{"formula": "polar Pca2₁ ZrO2 containing Zn on 6.25% of cation sites together with compensating O-site vacancies on 3.12% of O sites", "case": "unstressed, disorder represented by a single Zr30Zn2O62 quasirandom cell", "xc": "GGA-PBEsol", "remark": "not checked against measurements", "cell length a [Å]": 5.233, "lattice parameter b [Å]": 5.054, "c-axis lattice constant [Å]": 5.087}
{"formula": "atomic N adsorbed on α-cristobalite SiO2(101) with 2.4 OSiMe3 and 2.4 OH per nm²", "case": "adsorbate surface density 0.61 × 10¹⁸ m⁻²", "xc": "RPBE-D3//r2SCAN+rVV10", "remark": "not checked against measurements; one of several forms of this termination; at best metastable, as a reacted form is lower in r2SCAN+rVV10", "binding energy to the surface (negative if bound) [eV]": -0.11, "E_ad referenced to 0.5 N2 [eV]": 4.95}
{"formula": "substrate-free HfO2 film 8 cation layers thick, cut parallel to the (011) plane of the monoclinic P21/c crystal", "case": "each surface carrying 5 added H2O per 37 Å²", "xc": "LDA on r2SCAN+rVV10 geometries", "remark": "not checked against measurements", "E_form from bulk monoclinic P21/c and free molecular H2O at 0 K [meV per cation]": -410.7}
{"formula": "InP", "case": "H interstitial, 1×10²⁰ cm⁻³ of defects in the +1 charge state, neglecting phonon-carrier scattering", "xc": "HSE06 (partly with r2SCAN force constants) + T-matrix and Boltzmann transport", "remark": "the same calculation in r2SCAN missed its lab check on dopants that give free carriers; the defect's scattering is probably a little low; rough, as an atom is too loosely held to be harmonic", "k_L (T = 300 K, boundary scattering length 20 nm) [W/(m K)]": 3.88, "k_L (T = 300 K, boundary scattering length 100 nm) [W/(m K)]": 8.21, "k_L (T = 300 K, boundary scattering length 1000 nm) [W/(m K)]": 14.5}
{"formula": "formation of the NH2⁺ fragment ion via e⁻ + V(NH2) → V + NH2⁺ + 2e⁻ in the gas phase", "xc": "ωB97M-V//ωB97X-D3(BJ)", "remark": "not checked against measurements; a ground state's spin is unsure", "thermodynamic threshold energy at 0 K [eV]": 14.44}
{"formula": "second transition state in the aqueous cleavage of the Si-O bond of Si(OH)3-OPO(OH)2 (a cluster model of phosphosilicate glass) by HF with H3O⁺", "case": "3 further explicit waters, etchant at 1 mol/L, its parts already together, associative path; at this point: H transfer", "xc": "B3LYP-D4/C-PCM", "d(Si–O) for the bond to the leaving group [Å]": 1.776, "absolute value of the imaginary frequency [cm-1]": 529}
{"formula": "AlMe2Cl adsorbed on bare tetragonal SrTiO3(001), SrO-ended", "case": "adsorbed as the whole molecule, 0.83 per square nanometre", "xc": "rev-vdW-DF2//r2SCAN+rVV10", "remark": "not checked against measurements; the real surface's reconstruction is left out; counts from the monomer, though the vapour can be largely dimers", "binding energy to the surface (negative if bound) [eV]": -3.27}
{"formula": "amorphous Ga2O3 with one O atom replaced by N", "case": "at an O site with original Ga–O bond lengths of 1.86, 1.94, 2.05 and 2.08 Å", "xc": "HSE06 (relaxed in HSE06)", "remark": "a learned potential made the glass; not checked against measurements, and a related check on crystals missed; the RPA puts such levels lower in energy; one site in one model", "trap depth E_c − E_t (-/+) [eV]": 1.40}